Task: estimate the DFT (r2SCAN) result for an O atom (bonded to 1 In and 2 Ga; 2.63 Å from the defect) at an O vacancy holding one H (charge -1; as H on metal; the missing O was bonded to 1 In, 1 Ga and 1 Zn; nearest metals Ga at 1.5 Å, In at 1.8 Å, Zn at 2.3 Å, In at 3.4 Å and Ga at 3.6 Å) in amorphous oxide with a metal composition of In:Ga:Zn = 1:4:1 (remark: such values missed their lab check; a learned potential made the glass; metals trap two of the electrons, and in HSE06 such forms are almost never as stable as charge +1).
Answer: quadrupole coupling C_Q of ¹⁷O 4.67 MHz and field-gradient asymmetry η 0.38

Q: What does DFT (r2SCAN) give for an O atom (bonded to 1 In and 3 Zn; 3.18 Å from the defect) at an O vacancy with one H 2.5 Å away (charge -1; as H on metal; the missing O was bonded to 3 In; the metals nearest to the vacant site are In at 1.9 Å, In at 2.2 Å, In at 2.4 Å, In at 2.5 Å and Ga at 3.6 Å) in amorphous oxide with a metal composition of In:Ga:Zn = 5:1:6 (remark: such values missed their lab check; a learned potential made the glass; it may ionize in a larger cell; metals trap two of the electrons, and in HSE06 such forms are almost never as stable as charge +1; includes a lasting rearrangement of the glass)?
A: The quadrupole coupling C_Q of ¹⁷O is -1.17 MHz and the field-gradient asymmetry η is 0.87.

Q: What does DFT (r2SCAN) give for an O atom (bonded to 1 In and 2 Zn; 3.56 Å from the defect) at an O vacancy (charge +2; the missing O was bonded to 1 In and 2 Zn; nearest metals Zn at 2.0 Å, In at 2.1 Å, Zn at 2.4 Å, Zn at 3.4 Å and Zn at 3.4 Å) in amorphous ternary oxide containing indium and zinc in a mole ratio of 1 to 1 (remark: such values missed their lab check; a learned potential made the glass; includes a lasting rearrangement of the glass)?
A: The quadrupole coupling C_Q of ¹⁷O is 4.78 MHz and the field-gradient asymmetry η is 0.15.

Q: What does HSE06 on r2SCAN geometries give for an O atom (bonded to 1 Ga and 2 Zn; 3.44 Å from the defect) at interstitial H (charge -1; as H on metal; nearest metals Ga at 1.7 Å, Ga at 1.8 Å, Ga at 2.8 Å, Ga at 3.0 Å and Ga at 3.6 Å) in amorphous ternary oxide containing gallium and zinc in a mole ratio of 5 to 1 (remark: such values missed their lab check; a learned potential made the glass; usually not the lowest form at this charge; includes a lasting rearrangement of the glass)?
A: The quadrupole coupling C_Q of ¹⁷O is 4.86 MHz.

Q: What does HSE06 on r2SCAN geometries give for an O atom (bonded to 3 In; 3.46 Å from the defect) at interstitial H (charge -1; as H on metal; nearest metals Zn at 1.6 Å, In at 1.9 Å, Ga at 2.5 Å, Ga at 3.0 Å and Ga at 3.4 Å) in amorphous oxide with a metal composition of In:Ga:Zn = 1:1:2 (remark: such values missed their lab check; a learned potential made the glass; usually not the lowest form at this charge; includes a lasting rearrangement of the glass)?
A: The quadrupole coupling C_Q of ¹⁷O is 5.49 MHz.

Task: estimate the HSE06 on r2SCAN geometries result for an O atom (bonded to 2 Ga and 2 Zn at 1.86 to 2.14 Å) in amorphous ternary oxide containing gallium and zinc in a mole ratio of 1 to 1 (quenched structure 4, no defects) (remark: such values missed their lab check; a learned potential made the glass).
Answer: quadrupole coupling C_Q of ¹⁷O -2.34 MHz

Task: estimate the LAK on r2SCAN geometries result for an O atom (bonded to 2 Ga and 1 Zn; 3.31 Å from the defect) at an O vacancy (charge +2; the missing O was bonded to 2 Ga and 1 Zn; nearest metals Zn at 2.2 Å, In at 2.5 Å, Ga at 2.7 Å, Ga at 3.0 Å and Zn at 3.2 Å) in amorphous In-Ga-Zn oxide (In:Ga:Zn = 2:3:1) (remark: such values missed their lab check; a learned potential made the glass).
Answer: quadrupole coupling C_Q of ¹⁷O 5.36 MHz

Task: estimate the HSE06 on r2SCAN geometries result for an O atom (bonded to 4 In at 2.05 to 2.53 Å) in amorphous oxide with a metal composition of In:Ga:Zn = 3:1:1 (quenched structure 7, no defects) (remark: such values missed their lab check; a learned potential made the glass).
Answer: quadrupole coupling C_Q of ¹⁷O -2.59 MHz

Task: estimate the DFT (r2SCAN) result for an O atom (bonded to 2 In and 1 Ga; 2.93 Å from the defect) at an O vacancy holding one H (charge +1; as H on metal; the missing O was bonded to 1 In and 2 Ga; nearest metals Ga at 1.8 Å, Ga at 2.0 Å, In at 2.6 Å, In at 3.3 Å and In at 3.3 Å) in amorphous In-Ga oxide (In:Ga = 2:1) (remark: such values missed their lab check; a learned potential made the glass).
Answer: quadrupole coupling C_Q of ¹⁷O 6.09 MHz and field-gradient asymmetry η 0.63

Q: What does DFT (r2SCAN) give for an O atom (bonded to 4 In; 3.84 Å from the defect) at interstitial H (charge -1; as a hydroxyl; nearest metals In at 2.5 Å, In at 2.6 Å, In at 2.8 Å, In at 2.9 Å and In at 3.0 Å) in a-In2O3 (remark: such values missed their lab check; a learned potential made the glass; it may ionize in a larger cell; metals trap two of the electrons, and in HSE06 such forms are almost never as stable as charge +1; includes a lasting rearrangement of the glass)?
A: The quadrupole coupling C_Q of ¹⁷O is -1.71 MHz and the field-gradient asymmetry η is 0.47.

Q: What does DFT (r2SCAN) give for an O atom (bonded to 4 In at 2.09 to 2.49 Å) (the higher in coupling of 2 such) in amorphous ternary oxide containing indium and zinc in a mole ratio of 5 to 1 (quenched structure 3, no defects) (remark: such values missed their lab check; a learned potential made the glass)?
A: The quadrupole coupling C_Q of ¹⁷O is 1.66 MHz and the field-gradient asymmetry η is 0.16.

Q: What does HSE06 on r2SCAN geometries give for an O atom (bonded to 2 Ga and 1 Zn; 3.20 Å from the defect) at interstitial H (charge -1; as a hydroxyl; nearest metals Zn at 2.3 Å, Ga at 2.5 Å, Ga at 3.1 Å, Zn at 3.4 Å and Ga at 3.4 Å) in amorphous Ga-Zn oxide (Ga:Zn = 2:1) (remark: such values missed their lab check; a learned potential made the glass; metals trap two of the electrons)?
A: The quadrupole coupling C_Q of ¹⁷O is 5.35 MHz.

Q: What does DFT (r2SCAN) give for an O atom (bonded to 2 In and 2 Ga; 3.31 Å from the defect) at interstitial H (charge -1; as a hydroxyl; nearest metals In at 2.4 Å, Ga at 2.4 Å, Ga at 2.5 Å, Ga at 2.8 Å and Ga at 3.1 Å) in amorphous ternary oxide containing indium and gallium in a mole ratio of 1 to 1 (remark: such values missed their lab check; a learned potential made the glass; it may ionize in a larger cell; metals trap two of the electrons, and in HSE06 such forms are almost never as stable as charge +1)?
A: The quadrupole coupling C_Q of ¹⁷O is -2.30 MHz and the field-gradient asymmetry η is 0.84.

Task: estimate the DFT (r2SCAN) result for an O atom (bonded to 1 In and 2 Ga; 2.75 Å from the defect) at an O vacancy (charge +2; the missing O was bonded to 1 In and 2 Ga; nearest metals Ga at 1.9 Å, In at 2.2 Å, Ga at 2.3 Å, Ga at 3.2 Å and Ga at 3.3 Å) in amorphous ternary oxide containing indium and gallium in a mole ratio of 1 to 5 (remark: such values missed their lab check; a learned potential made the glass).
Answer: quadrupole coupling C_Q of ¹⁷O 5.49 MHz and field-gradient asymmetry η 0.32

Task: estimate the DFT (r2SCAN) result for an O atom (bonded to 1 In, 1 Ga and 2 Zn; 3.02 Å from the defect) at interstitial H (charge +1; as a hydroxyl; nearest metals Ga at 2.4 Å, Ga at 2.5 Å, Ga at 2.5 Å, Zn at 2.6 Å and In at 3.1 Å) in amorphous In-Ga-Zn oxide (In:Ga:Zn = 1:3:2) (remark: such values missed their lab check; a learned potential made the glass).
Answer: quadrupole coupling C_Q of ¹⁷O 2.26 MHz and field-gradient asymmetry η 0.81

Q: What does HSE06 on r2SCAN geometries give for an O atom (bonded to 2 In, 1 Ga and 1 Zn at 1.85 to 2.50 Å) in amorphous In-Ga-Zn oxide (In:Ga:Zn = 2:1:3) (defect-free, quenched sample 4) (remark: such values missed their lab check; a learned potential made the glass; the sign means little, as η is near 1)?
A: The quadrupole coupling C_Q of ¹⁷O is 4.13 MHz.